First-principles data

Crystal	Space group	Functional	net magnetic moment μ [μ_B/atom]
Ga₂₄ZrSi₅O₄₈	#10	r2SCANh	0.00
BaRh₁₂Si₆	#166	r²SCAN	0.00
MgTa2O6	P42/mnm	r²SCAN	0.00
MgP4	P21/c	r²SCAN	0.00
LaSn₂	#63	r2SCAN+rVV10	0.00
Ca₄Bi₂O	#139	r²SCAN	0.00
Eu₂PdGe	#38	r2SCAN+rVV10	3.55
BaSrNb₄N₈	#162	r²SCAN	0.00